Simulation summary

When orthorhombic BeCoSiO4 (space group I212121, No. 24) is calculated with r2SCAN+U, the calculated density is 3.98 g cm⁻³.
We ran r2SCAN+rVV10 on tetragonal yttrium monobromide (YBr) (space group P4/nmm, No. 129) and found that its calculated density is 4.93 g cm⁻³, its energy above the convex hull of competing phases is 87 meV/atom and its cohesive energy (E_coh) is 4.30 eV atom⁻¹.
We ran r2SCAN+U on monoclinic copper chromium fluoride CuCrF6 (space group P2/c, No. 13) and found that its computed energy gap is 0.54 eV.
We ran HSEsol on orthorhombic cesium gold antimonide CsAuSb (space group Cmcm, No. 63) and found that its cell volume per atom is 37.9 Å³ per atom.
We ran r2SCAN+rVV10 on tetragonal potassium sodium tin antimonide KNaSnSb2 (space group I-4m2, No. 119) and found that its cell volume per atom is 32.3 Å³ per atom.
When Rb2TiI6 (space group Fm-3m) is calculated with r2SCAN+rVV10, the formation energy is -1.26 eV atom⁻¹.
When KNiO2 (space group P41212) is calculated with r2SCAN+U, the computed energy gap is 1.77 eV.
We ran HSEsol on trigonal cesium palladium(IV) bromide (Cs2PdBr6) (space group P-3m1, No. 164) and found that its magnetic moment is 0.00 μB/atom.